Simulation summary

Within r²SCAN+rVV10, the band of the wag of CH2 bonded to C and N (2 modes per cell) at the reacting site after the step O-H* + SiMe3(NC4H8) → O-SiMe2(NC4H8)* + CH4 on amorphous SiO2 with 4.1 OH/nm² (1.5 nm² cell) (remark: such values missed their lab check in r2SCAN+rVV10; one small patch, and a learned potential made the glass; the product may have lower forms) is found to have a harmonic wavenumber (intensity-weighted mean) of 1356 cm-1.